With r2SCAN, we obtain for K4Al3Si3O12Cl sodalite a nearest neighbours (Si–O) of 1.62 Å, a nearest neighbours (Al–O) of 1.74 Å, a nearest neighbours (K–O) of 2.75 Å and a nearest neighbours (K–Cl) of 3.02 Å.

Calculations on Ce2CmN3 in Immm with r2SCAN yield a nearest neighbours (Ce–N) of 2.52 Å and a nearest neighbours (Cm–N) of 2.54 Å.